First-principles data

CoTiSn in No. 194, +1.5% biaxial strain in the (10-10) plane, other dimensions held
functional: GGA-PBE
calculated band gap: 0.0 eV

CdZnIn4O8 in No. 216, -0.75% uniaxial strain along [001]
functional: HSE06@PBE
calculated band gap: 2.6 eV